DFT results

Within r2SCAN+rVV10, the band of the rock of CH3 bonded to C (the lower in wavenumber of 2 such; 2 modes per cell) at the reacting site after the step O-H* + Hf(MeCp)2Me(OMe) → O-Hf(MeCp)2Me* + MeOH on (101)-oriented alpha-cristobalite SiO2 with 4.9 Q3 Si-OH surface sites per nm² (supercell cross-section 1.6 nm²) (remark: not checked against measurements; the product may have lower forms) is found to have an infrared intensity (per cell, field normal to the surface) of 1.6 km/mol.